BaV3O8 (No. 11), substitutional lanthanum on the barium site (La_Ba), on 1 of 4 sublattice sites / r2SCAN+rVV10 (remark: doubtful: it includes the strain energy of another functional's geometry) / energy of substitution -0.1 eV
Ti2MoCu (No. 123), substitutional manganese on the titanium site (Mn_Ti), on 1 of 16 sublattice sites / r2SCAN / energy of substitution 0.6 eV